* interstitial C atom in the subsurface layers of the Si/Ti-terminated TiSi(210) slab, axes b < c < a, 1.0 C atoms/nm², most stable site 2.15 to 4.3 Å deep: rev-vdW-DF2 maximum relaxation distance of any host atom 0.27 Å, elastic energy of the host crystal 0.55 eV
* atomic O on the Ir(100) surface, 1.7 O atoms/nm², most stable site: rev-vdW-DF2 (remark: the real surface reconstructs, unlike this one) maximum relaxation distance of any host atom 0.13 Å, elastic energy of the host crystal 0.22 eV
* atomic Cl on the stepped Ru(10-15) surface, 1.0 Cl atoms/nm², most stable site: rev-vdW-DF2 maximum relaxation distance of any host atom 0.06 Å, elastic energy of the host crystal 0.05 eV
* saddle point for N diffusing into the Si-terminated tetragonal WSi2(112) surface, the most weakly bound atom of an adsorbed layer of 4.8 N atoms/nm² (4 per cell), with the others left on the surface, between its most stable site on the surface and that up to 2.15 Å deep: rev-vdW-DF2 (remark: the saddle leads to a state with a displaced host atom) maximum host-atom displacement induced by all N atoms in the cell 0.61 Å, host deformation energy E_def (per cell, all N atoms combined) 2.44 eV